Q: What does DFT-r2SCAN give for intermetallic Y5RhIn4 (No. 123)?
A: The ΔHf is -0.7 eV/atom.